Simulation summary

Au5Pt (P4/mmm)
functional: EAM (force field)
remark: without LO-TO splitting
highest optical phonon frequency at Γ: 128 cm^-1